First-principles data

Within PBEsol, ordered Hf0.5Zr0.5(11-20) [P-6m2] (film thickness 9.6 Å) (remark: doubtful) is found to have an electronic density of states near the Fermi level (within about 0.2 eV) of 0.924 states/eV per atom.